| compound | space group | system | method | result | experiment |
|---|---|---|---|---|---|
| Ta<sub>2</sub>W<sub>2</sub>Mo<sub>2</sub>C<sub>3</sub>N<sub>3</sub> | No. 44 | spin-orbit: if heavy | Ziman's formula (on r²SCAN's electron-phonon coupling, with PBEsol's spin-orbit correction) | temperature coefficient of the phonon-limited resistivity at 300 K (r2SCAN, with any spin-orbit correction) 0.465 % per K | - |
| KNaCu<sub>6</sub>S<sub>4</sub> | No. 8 | - | hybrid DFT (HSE06) | theoretical min. direct gap 1.43 eV | - |
| LiZr<sub>3</sub>Co<sub>3</sub>SnBi<sub>2</sub> | No. 156 | temperature: 300 | derived from AMSET without the carriers' screening of phonons (r²SCAN's bands fitted to HSE06's, with spin-orbit coupling), and from the phonons' Boltzmann equation (r²SCAN+rVV10) | peak p-type ZT at 900 K with the lattice thermal conductivity scaled from 300 K 0.57 | - |
| Sr<sub>2</sub>SF<sub>2</sub> | No. 164 | - | PBE0 | static ε<sub>r</sub> 8 | - |
| Tm<sub>2</sub>BeB<sub>3</sub>C<sub>2</sub> | No. 26 | - | DFT (r2SCAN) | mean atomic volume 11 Å^3/atom | - |
| B3N2 | I-43d | - | hybrid DFT (HSE06) | magnetic moment per atom 0.0 μB/atom | - |
| Ta3V2WC | Fd-3m | - | DFT (PBEsol) | B<sub>0</sub> 250 GPa | - |
| Ti<sub>2</sub>InN | No. 194 | (10-10)-oriented surface | DFT (r2SCAN) | E<sub>surf</sub> 1.5 J m-2 | - |
| ScZr2Pd | Cmcm | - | DFT (r2SCAN) | ΔE<sub>f</sub> -0.4 eV/atom | - |
| DyMoO3 | Pnma | temperature: 300 | r²SCAN+U | r2SCAN+U BTE 4ph share of heat-carrying phonon scattering at T = 300 K 29.0 %; r2SCAN+U BTE phonon MFP at 50% thermal conductivity accumulation at 300 K 2.2 nm | - |
| wurtzite beryllia | No. 186 | - | evGW0 from r²SCAN | minimum direct band gap (evGW0) 11.51 eV | band gap = 10.59 eV (ground-state structure, not zinc-blende) |
| Zn<sub>9</sub>Ga<sub>4</sub>Te<sub>11</sub> | No. 25 | - | r²SCAN+rVV10 | B<sub>0</sub> 50 GPa | - |